Simulation summary

low-density amorphous InGaZnO4 (5.24 g/cm³), O atom (neighbours Ga at 1.85 Å (which has 4 O), Zn at 1.91 Å (3 O), Zn at 2.06 Å (4 O), Zn at 2.08 Å (3 O); 3.04 Å from the defect) at an O vacancy (charge 0; the missing O was bonded to 1 Ga and 3 Zn; nearest metals Ga at 1.6 Å, Zn at 1.7 Å, Zn at 2.5 Å, Zn at 2.6 Å and Zn at 3.7 Å) by LAK ΔSCF on r²SCAN geometries (remark: not checked against measurements; a learned potential made the glass) => core-level O 1s binding-energy shift (relative to its element's mean in the defect-free film) 0.57 eV